Computed values

At the DFT (r2SCAN) level, Ba2PI [R-3m] shows a bulk modulus of 28 GPa.